Formula; Space group; Case; Functional; Remark; Result; measured
Si4 Ta3 Te4 Zr1; I4mm; +1.2% (001) biaxial strain; rVV10; -; min. optical phonon freq. at Γ (imag. as negative) 66.25 1/cm; -
Cs5 F2 H3; C2/m; -1.2% (001) biaxial strain; DFT (PBEsol); -; "min. optical phonon freq. at Γ (imag. as negative) 36.74 1/cm; average ε∞ 2.951; directionally averaged long-wavelength refractive index 1.718"; -
LaNbO4; I41/a; +3% uniaxial strain along [001]; DFT (PBEsol); -; "min. optical phonon freq. at Γ (imag. as negative) 72.78 1/cm; average ε∞ 4.701; directionally averaged long-wavelength refractive index 2.168; double refraction (ne − no) -0.043"; unstrained LaNbO4 (fergusonite, C2/c): refractive index 2.077 (single crystal, least principal value)
anti-rutile Ti2N; -; -3% (110) biaxial strain, out-of-plane dimension fixed; hybrid DFT (HSE06); -; min. optical phonon freq. at Γ (imag. as negative) 50.56 1/cm; -
Ba1 Na2 S2; I4/mmm; -; DFT (PBEsol); -; "min. optical phonon freq. at Γ (imag. as negative) 39.18 1/cm; average ε∞ 4.887; directionally averaged long-wavelength refractive index 2.211; double refraction (ne − no) 0.025"; -
BaRh2Sn; R-3m; -0.75% uniaxial strain along [0001]; hybrid DFT (HSE06); -; min. optical phonon freq. at Γ (imag. as negative) 59.03 1/cm; -
Ba2SiO4; I4/mmm; -; DFT (PBEsol); doubtful: two programs disagree under PBEsol; min. optical phonon freq. at Γ (imag. as negative) -172.7 1/cm; -
Ru1 V4 W1; Cmmm; -; PET-OMat-S (machine-learned potential); -; min. optical phonon freq. at Γ (imag. as negative) 167.8 1/cm; -